Computed values

[r²SCAN on HSE06 geometries] monoclinic HfO2 (P21/c), C on O's site next to Ta on Hf's site, charge 0, spin 1/2, on the O site with 4 Hf at a mean 2.20 Å, about C1 symmetry, nucleus: O with 3 Hf at 2.13 to 2.29 Å and 1 Ta at 2.26 Å, 2.62 Å from the atom with the most spin (remark: this charge is never the stable one): ¹⁷O nuclear quadrupole coupling e²Qq/h = -1.51 MHz, local spin population from Voronoi analysis = 0.031 electrons